[DFT (PBEsol)] Ru6GaGe (P-6m2) (remark: doubtful: the cell and its end members may not have kept one structure): energy of mixing from Ru3Ge and Ru3Ga in the P63/mmc structure = 0.354 meV/atom